Computed values

DFT (PBE) predicts that ZnCdTe₂ (R3m, rhombohedral) has an atomic volume of 32.9 Å³ per atom. GW (G0W0@PBE) gives AgI (F-43m, cubic) a calculated band-gap energy of 2.33 eV. Measurements on it find a band gap of 2.8 eV (zincblende). DFT-LDA predicts that MoGeSi (I4mm) has an atomic volume of 13.9 Å³ per atom. revTPSS predicts that TaVO₄ (I4₁md, tetragonal) has a largest local spin magnetic moment μ_spin of 1.751 Bohr magnetons.